With SevenNet-l3i5 (machine-learned potential), we obtain for Ge2TiZrO6 (P4/mmm) a ΔH_f of -1.92 eV per atom.

Calculations on Au2AgIn (P-6m2) with WC (remark: doubtful: it includes the strain energy of another functional's geometry) yield a ΔH_f of -0.02 eV per atom.

Calculations on CuAuSn8 (C222) with MACE-MPA-0 (machine-learned potential) yield a ΔH_f of -0.02 eV per atom.

With PBE, we obtain for TiO2 (P6_222) a ΔH_f of -2.98 eV per atom. Measurements on TiO2 (rutile, P42/mnm) find a formation enthalpy of -945 kJ/mol (298 K).

With PET-OMat-S (machine-learned potential), we obtain for Sb2S3 (C2/m) (remark: doubtful: it includes the strain energy of another functional's geometry) a ΔH_f of -0.20 eV per atom. As measured, Sb2S3 (amorphous) has a formation enthalpy of -147 kJ/mol, or -0.305 eV/atom (298 K).

Calculations on BaSrPbZrO6 (F-43m) with MACE-MPA-0 (machine-learned potential) yield a ΔH_f of -2.59 eV per atom.

Calculations on HfWN2 (P3m1) with r2SCAN+SOC yield a ΔH_f of -0.69 eV per atom.

With WC, we obtain for CaTiO3 (P4mm) (remark: doubtful: it includes the strain energy of another functional's geometry) a ΔH_f of -3.21 eV per atom. When CaTiO3 (Pnma) is measured, the formation enthalpy is -1660.6 kJ/mol (298 K).

With PBEsol, we obtain for TaAl3 (I4/mmm) a ΔH_f of -0.24 eV per atom.

Calculations on ZrSnS2Se2 (Pm) with PBE+D3(BJ) yield a ΔH_f of -0.93 eV per atom.

With PBE+D3(BJ), we obtain for W4SSe7 (P3m1) a ΔH_f of -0.59 eV per atom.

Calculations on Ba2NaReO6 (Fm-3m) with LAK (remark: doubtful: it includes the strain energy of another functional's geometry) yield a ΔH_f of -2.59 eV per atom.

With MACE-MPA-0 (machine-learned potential), we obtain for Ta4Co7Ge6 (Im-3m) a ΔH_f of -0.28 eV per atom.

Calculations on 6H-ZnS (P6_3mc) (started as P63mc (form 2)) with r2SCAN+D3(BJ) yield a ΔH_f of -1.03 eV per atom. As measured, ZnS (zinc blende, F-43m) has a formation enthalpy of -203 kJ/mol (298 K).

Calculations on AgInSe2 (P3m1) with PBEsol yield a ΔH_f of -0.30 eV per atom. When AgInSe2 (I-42d) is measured, the formation enthalpy is -241.8 kJ/mol.

Calculations on TiSnSe4 (P3m1) (P3m1 order with 50% unlike pairs) with r2SCAN (remark: doubtful: it includes the strain energy of another functional's geometry) yield a ΔH_f of -0.79 eV per atom.